| crystal | symmetry | system | theory | result |
|---|---|---|---|---|
| Br1 Cd1 Cl2 K1 | P4/mmm | - | r²SCAN | elastic constant C33 58.72 GPa; elastic constant C44 10.00 GPa; Poisson's ratio (Voigt–Reuss–Hill average) 0.316; polycrystalline longitudinal sound velocity 3.940 km s⁻¹; S-wave velocity of the polycrystalline material 2.046 km s⁻¹; Θ_D (elastic) 220.2 K |
| Pt1 Sn1 Te6 Ti1 | Cm | -3.6% biaxial strain parallel to (010) | HSE06 | theoretical electronic band gap 0.00 eV |